- B11 AuTi (space group P4/nmm, #129), uniaxial [001] strain of +1.6%: HISS lowest zone-center optical phonon frequency (negative if imaginary) 107.3 cm^-1